crystal	space group	system	method	remark	result
ZnCdAt₄	P222₁	2:2 superlattice	DFT (PBEsol)	-	directionally averaged hole effective mass (harmonic mean) 0.396 m_0; Hill-averaged shear modulus GH 5.56 GPa; E_Hill 14.01 GPa; ν (Hill average) 0.261; vL (polycrystal) 1.584 km/s; aggregate shear-wave velocity VS 0.900 km/s
sodium lithium thallium bromide (Na₂LiTl₂Br₅)	C2/m	-	HSEsol	-	directionally averaged hole effective mass (harmonic mean) 0.779 m_0
Li-Nb-Rh-Tl compound LiNbRhTl	F-43m	-	DFT-LDA	-	directionally averaged hole effective mass (harmonic mean) 0.284 m_0
Ga₄BP₅	I-4	-	DFT (r2SCAN)	-	directionally averaged hole effective mass (harmonic mean) 0.248 m_0
Ca2PtSe	P4/mmm	-	GLLB-SC	-	directionally averaged hole effective mass (harmonic mean) 0.602 m_0
LuH₂Br	R-3m	-	optB88-vdW	-	directionally averaged hole effective mass (harmonic mean) 0.229 m_0
magnesium cadmium zinc selenide (MgCd₂ZnSe₄)	R3m	-	WC	-	directionally averaged hole effective mass (harmonic mean) 0.263 m_0
Cs2BaCd2O4	C2/m	-	DFT (PBEsol)	doubtful	directionally averaged hole effective mass (harmonic mean) 1.956 m_0
Ga₅As₃Se₃	Pmm2	-	HLE17	-	directionally averaged hole effective mass (harmonic mean) 0.894 m_0
Po₃Se₂S₄	P1	-	rVV10	doubtful	directionally averaged hole effective mass (harmonic mean) 0.220 m_0
CdHgZn₄S₄Se₂	Cm	-	GLLB-SC	doubtful	directionally averaged hole effective mass (harmonic mean) 0.362 m_0
Mg₂Pb₄Se₅Te	P3m1	-	MGGAC	-	directionally averaged hole effective mass (harmonic mean) 0.920 m_0
SrSbAsO6	P312	-	hybrid DFT (HSE06)	doubtful	directionally averaged hole effective mass (harmonic mean) 5.075 m_0
In₂Al₃AsP₄	R3m	-	MGGAC	-	directionally averaged hole effective mass (harmonic mean) 0.370 m_0
PbCd4Te4Se	Imm2	-	DFT-LDA	-	directionally averaged hole effective mass (harmonic mean) 1.998 m_0
CsRbK₂Au₂Sb₂	Pm	-	DFT (r2SCAN)	doubtful	directionally averaged hole effective mass (harmonic mean) 1.486 m_0